When orthorhombic ordered MgTe0.25S0.75 (space group Amm2, orthorhombic) is calculated with r²SCAN (remark: doubtful: the cell and its end members may not have kept one structure), the ΔE_mix vs. P42/mnm MgTe and P42/mnm MgS is 40.02 meV/atom.